According to PBEsol, the (100) surface of Ru2Co3 (C2/m) (3.6 Å film) has an electronic DOS in a window of about ±0.2 eV centered on the Fermi energy of 1.664 states/eV per atom, a spin polarization around the Fermi energy of -22.74 % and a largest local magnetic moment (spin contribution) of 1.734 Bohr magnetons.

At the PBEsol level, the (11-20) Sc4PdZnGa2 surface (R-3m) (11.7 Å thick film) shows an electronic DOS in a window of about ±0.2 eV centered on the Fermi energy of 0.719 states/eV per atom.

At the PBEsol level, the (11-20) surface of SrHfP2 (R3m) (9.6 Å film) shows an electronic DOS in a window of about ±0.2 eV centered on the Fermi energy of 0.218 states/eV per atom.

According to HSEsol, the (0 1 0) CoCu7 surface (P2_1/m) (5.0 Å thick film) has an electronic DOS in a window of about ±0.2 eV centered on the Fermi energy of 0.328 states/eV per atom.

At the r²SCAN level, the (1 1 0) RhZnSb surface (F-43m) (4.3 Å thick film) (remark: doubtful) shows an electronic DOS in a window of about ±0.2 eV centered on the Fermi energy of 0.694 states/eV per atom.

At the HSE06 level, Ga3AlN2As2 (Cm) shows an electronic DOS in a window of about ±0.2 eV centered on the Fermi energy of 0.083 states/eV per atom.

At the r2SCAN+rVV10 level, the (1 1 0) MnNiN2 surface (I-42d) (9.0 Å thick film) shows an electronic DOS in a window of about ±0.2 eV centered on the Fermi energy of 0.632 states/eV per atom.

According to HISS+SOC, a (10-10) surface slab of Sc3Ru2NiSn3 (approximately 13 Å thick, indexed in the ordered unit cell, with Ti on the outermost Sc sites) has an electronic DOS in a window of about ±0.2 eV centered on the Fermi energy of 0.471 states/eV per atom.

According to SOGGA, La2RhAs2 (P6_3/mmc) has an electronic DOS in a window of about ±0.2 eV centered on the Fermi energy of 0.692 states/eV per atom.

According to LDA, the (11-20) ζ-V4C3 surface (5.8 Å thick film) has an electronic DOS in a window of about ±0.2 eV centered on the Fermi energy of 0.761 states/eV per atom.

According to r²SCAN, the (1 0 1) Rh3Si surface (I4/mcm) (4.3 Å thick film) has an electronic DOS in a window of about ±0.2 eV centered on the Fermi energy of 1.256 states/eV per atom.

According to PBEsol, the (0 0 1) W4Mo4Cr surface (Fmmm) (13.2 Å thick film) has an electronic DOS in a window of about ±0.2 eV centered on the Fermi energy of 0.789 states/eV per atom.